Calculated properties

At the PET-MAD-S 1.6 (machine-learned potential) level, Al12Pt2SrBa (I4/mmm) shows a K0 of 77 GPa.
At the SCAN level, the point defect Al_{i}^0 in Sr2PbO4-type cadmium stannate (28-atom host supercell, chemical potentials taken from the elemental phases) (remark: doubtful: it includes the strain energy of another functional's geometry) shows a formation energy of 1.1 eV.
At the TPSS level, germanium disulfide(010) (Fdd2) (d_slab = 15.0 Å) shows an ionization potential (IP) of 6.3 eV.
According to PBEsol, the point defect Fe_{Pt} in PtRhSi (F-43m) (sublattice concentration 1/8) has an electronic DOS in a window of about ±0.4 eV centered on the Fermi energy of 0.461 states/eV per atom, a spin polarization ratio near the Fermi energy of -29.37 %, a net μ_spin per cell of 2.235 μB and a maximum spin magnetic moment on a single atom of 2.218 μB.
At the r2SCAN+SOC level, the point defect Hf_{Al} in NiAs-type aluminum arsenide (sublattice concentration 1/18) (remark: doubtful: it includes the strain energy of another functional's geometry) shows a substitutional energy of -1.5 eV.
At the HSE06 level, SrCa4Au2 (P21/m) shows an electronic DOS in a window of about ±0.4 eV centered on the Fermi energy of 0.658 states/eV per atom.
According to SOGGA, Zn substituting for Mg (12-fold site) in Mg8YAg4 (C2/m) (1 in 16) (remark: doubtful: it includes the strain energy of another functional's geometry) has a substitutional energy of -0.1 eV.
According to HSE06, the point defect V_{Ti}^0 (12-fold site) in ordered Hf0.5Ti1.5Cu (P4mm) (24-atom host supercell, chemical potentials taken from the elemental phases) (remark: doubtful: it includes the strain energy of another functional's geometry) has a formation energy of 3.3 eV.
According to LDA, Al4PtPd5Ca2 (Cmmm) has a ΔEf of -0.9 eV/atom.
At the EAM (force field) level, Pt4Ni3Fe2 (Fmm2) shows a Voigt–Reuss–Hill shear modulus of 53.22 GPa, a Young's modulus E in the Hill approximation of 146.6 GPa, a frequency of the highest optical mode at Γ in the computed cell of 253.5 cm^-1, an excess enthalpy over a mechanical mixture of I4/mmm Fe5Pt4 and I4/mmm Ni5Pt4 of -1.906 meV/atom, a polycrystalline Poisson's ratio ν (Hill average) of 0.377 and a longitudinal acoustic velocity (polycrystalline average) of 4.121 km/s.
According to rev-vdW-DF2, PdIrLa2 (Fm-3m) has an electronic DOS in a window of about ±0.2 eV centered on the Fermi energy of 0.646 states/eV per atom and a ⟨vF⟩ of 5.368 10⁵ m/s.
At the r2SCAN+D3(BJ) level, silicon monotelluride (Cmc2_1) shows a ΔEf of 0.0 eV/atom.